DFT results

Formula  Space group  Case  Functional  Result
Hf5TiS6  P-62m  +1% biaxial strain in the (0001) plane  DFT (r2SCAN)  lowest q = 0 optical phonon frequency ν_opt (minus sign if imaginary) 123.9 cm^-1
HgGaS2  No. 140  -  PET-OMAD-S (machine-learned potential)  lowest q = 0 optical phonon frequency ν_opt (minus sign if imaginary) -98.94 cm^-1
Hf2CSe  R3m  -  DFT-PBEsol  lowest q = 0 optical phonon frequency ν_opt (minus sign if imaginary) 138.8 cm^-1; phonon contribution to the basal-plane electrical resistivity at 300 K 21.47 micro-ohm cm; phonon-induced electrical resistivity in the c direction at 300 K 32.58 micro-ohm cm; EPC constant λ 0.124; electron MFP at 300 K 21.14 nm
InGa2Te2  No. 160  -  DFT-PBEsol  lowest q = 0 optical phonon frequency ν_opt (minus sign if imaginary) 65.88 cm^-1
In3AlNP3  Cm  +5.4% shear strain between [001] and [010]  MACE-MPA-0 (machine-learned potential)  lowest q = 0 optical phonon frequency ν_opt (minus sign if imaginary) 57.25 cm^-1
TaAgNi2  No. 139  -  hybrid DFT (HSE06)  lowest q = 0 optical phonon frequency ν_opt (minus sign if imaginary) 108.6 cm^-1
TaB  No. 63  -  DFT (r2SCAN)  lowest q = 0 optical phonon frequency ν_opt (minus sign if imaginary) 169.1 cm^-1; EPC constant λ 0.254; electron MFP at 300 K 17.48 nm
Cu2InAlO4  No. 12  -  PET-OMAD-S (machine-learned potential)  lowest q = 0 optical phonon frequency ν_opt (minus sign if imaginary) 96.96 cm^-1; direction-averaged lattice contribution to the thermal conductivity at 300 K 13.61 W/m·K; direction-averaged lattice contribution to the thermal conductivity at 300 K with every element isotopically pure 13.70 W/m·K
Ca3AsBrCl2  P4/mmm  -  rVV10  lowest q = 0 optical phonon frequency ν_opt (minus sign if imaginary) 30.89 cm^-1
PbLa2TiO6  No. 148  -  DFT (r2SCAN)  lowest q = 0 optical phonon frequency ν_opt (minus sign if imaginary) 72.86 cm^-1
Mg2SnS3O  Cm  +1.8% shear strain between [001] and [010]  DFT (r2SCAN)  lowest q = 0 optical phonon frequency ν_opt (minus sign if imaginary) 85.32 cm^-1
Na2TlPSe4  No. 121  at a pressure of 6 GPa  DFT (LDA)  lowest q = 0 optical phonon frequency ν_opt (minus sign if imaginary) -51.06 cm^-1; mean high-frequency relative permittivity 8.645; n∞ (orientational average) 2.940; extraordinary minus ordinary refractive index 0.240
TaWSe3S  No. 6  (001) plane strained biaxially by +0.75%  rVV10  lowest q = 0 optical phonon frequency ν_opt (minus sign if imaginary) 62.16 cm^-1
SnGe4SSe4  No. 160  -  SevenNet-l3i5 (machine-learned potential)  lowest q = 0 optical phonon frequency ν_opt (minus sign if imaginary) 30.59 cm^-1
Mg3HgO4  Imm2  -  PET-MAD-S 1.6+D3(BJ) (machine-learned potential)  lowest q = 0 optical phonon frequency ν_opt (minus sign if imaginary) 57.21 cm^-1
In2Al5P3As4  No. 160  -  DFT (r2SCAN)  lowest q = 0 optical phonon frequency ν_opt (minus sign if imaginary) 35.16 cm^-1